* Hf3Zn2In (P4/mmm, tetragonal), uniaxial strain ε = +1% along [001]: HSE06 cell volume per atom 19.3 Å³/atom